compound; symmetry; functional; slope of ln(magnetic moment) vs. ln(volume); bulk modulus [GPa]
Ti4NbRh5; P4/mmm; r2SCAN; 3.94; 207